- gaseous Rh(C12H21Si)(C5H11Si)2 (C12H21Si has SMILES Cc1c(C)c([Si](C)(C)C)[c-](C)c1C, C5H11Si has SMILES [CH-]=C[Si](C)(C)C), from the crystal with space group P212121, 4 formula units per primitive cell: r²SCAN on an unrelaxed geometry taken from a crystal energy gap E(S = 0) − E(S = 1) 123 kJ mol⁻¹